1. Si(001) slab with an additional 1 Br, 1 Cl and 2 H (config. 434359): PBEsol E_rel (start = 0) -2.03 eV